tetragonal La2RhGa in P4/mmm, no. 123 | PET-OMat-S (machine-learned potential) | elastic stiffness constant C11: 93.25 GPa | elastic stiffness constant C12: 56.85 GPa | elastic stiffness constant C13: 47.90 GPa | elastic stiffness constant C33: 62.53 GPa | elastic stiffness constant C44: -5.09 GPa
TlVF6 in R-3m, on the lattice of TlTaF6 | GW (G0W0@r2SCAN) | theoretical energy band gap: 6.74 eV
half-Heusler MgPtSb | HSE | density of states within about 0.4 eV of the Fermi energy: 0.326 states/eV per atom
monoclinic Ti2TaGe3 in P2/m, no. 10 | HSE12+SOC | theoretical energy band gap: 0.00 eV
LaLuY2O6 in Pm, -0.5% uniaxial strain along [100] | r2SCAN+rVV10+SOC | energy relative to the unstrained structure: 0.133 meV/atom | σ (uniaxial, tension positive): -0.615 GPa
tetragonal Sr4PbO5 in I4, no. 79 | SevenNet-l3i5 (machine-learned potential) (remark: without LO-TO splitting) | highest phonon wavenumber at q = 0 (without LO–TO splitting): 362 cm-1
tetragonal WRu2Zn in P4/mmm, no. 123 | GGA-PBEsol | Debye characteristic temperature from elastic data: 366.8 K
Zr2AlC in R3m | GGA-PBEsol | enthalpy of formation: -0.69 eV per atom
tetragonal Li2BeSnTe4 in I-4, no. 82 | GGA-PBEsol | static dielectric constant ε_0: 10.4
monoclinic Mg8SeSTe6 in Pm, no. 6 | GGA-PBEsol | CBM effective mass: 0.18 m_e
orthorhombic SnGeSi in Imm2, no. 44 | r²SCAN | a-axis length: 3.272 Å | b-axis lattice constant: 3.487 Å | unit cell dimension c: 11.24 Å | D_calc: 5.681 g/cm³ | average nearest-neighbor distance: 2.747 Å
orthorhombic WRh in Pmma, no. 51, -1.2% biaxial strain in the (010) plane | HSE | theoretical energy band gap: 0.00 eV [measured: unstrained WRh (phase not stated): band gap 0 eV (a metal, no gap)]